Computed values

According to r2SCAN with HSE06 band edges, germanium on the aluminum site in tetragonal ZnAl$_2$GeN$_4$ in I$\bar{4}$2m (atomic chemical potentials pinned by the products of host decomposition) has a formation energy with Fermi level in mid gap of 0.01 eV.
According to r2SCAN with HSE06 band edges, Sb on Pb's site in PbTi2O6 in C2/m (in equilibrium with the phases into which the crystal would decompose) has a formation energy with Fermi level in mid gap of 0.06 eV.
At the r2SCAN+rVV10 with HSE06 band edges level, substitutional manganese on the silicon site in monoclinic SiSeS in C2/m (at the chemical potential limit most favorable to the defect) shows a formation energy with Fermi level in mid gap of 1.38 eV.
At the r2SCAN with HSE06 band edges level, S vacancy in La5O2NS4 in C2/m (site 4i at 0.34 0 0.76, in the growth that favours it most) (remark: further charges may be stable) shows a formation energy with Fermi level in mid gap of 0.11 eV.
According to r2SCAN with HSE06 band edges, substitutional lanthanum on the barium site in orthorhombic Ba$_2$Ga$_6$O$_{11}$ in Pnnm (4g (0.39, 0.64, 0), in the defect's most favourable growth limit) (remark: further charges may be stable) has a formation energy with Fermi level in mid gap of -0.57 eV.
At the r2SCAN with HSE06 band edges level, substitutional thulium on the praseodymium site in praseodymium indate perovskite (at the chemical potential limit most favorable to the defect) (remark: further charges may be stable) shows a formation energy with Fermi level in mid gap of 0.58 eV.
According to r2SCAN with HSE06 band edges, substitutional aluminum on the scandium site in rhombohedral scandium carbodiimide in R$\bar{3}$c (atomic chemical potentials pinned by the products of host decomposition) has a formation energy with Fermi level in mid gap of 1.07 eV.
According to r2SCAN with HSE06 band edges, Ni on Sb's site in AgSbF6 in Ia-3 (in the growth that favours it most) (remark: further charges may be stable) has a formation energy with Fermi level in mid gap of -0.32 eV.